First-principles data

formula  symmetry  system  experiment  theory  result
HfCo₄Al₈  No. 139  +4.5% biaxial strain in the (110) plane, other dimensions held  -  MACE-MPA-0 (machine-learned potential)  energy relative to the unstrained cell 50.96 meV/atom; mean in-plane stress, positive in tension 11.85 GPa
SnSi₅C₄Ge₂  No. 156  -  -  PET-OMAD-S (machine-learned potential)  bulk modulus 129 GPa
ScInO3  R32  +1% biaxial strain in the (0001) plane  -  GGA-PBEsol  volume 12.2 Å³ per atom
In4GaP5  Imm2  +3% uniaxial strain along [001]  unstrained Ga0.2In0.8P (alloy, F-43m): band gap = 1.54 eV (single crystal, 300 K, direct, absorption)  HSE06@PBE  calculated band gap 1.34 eV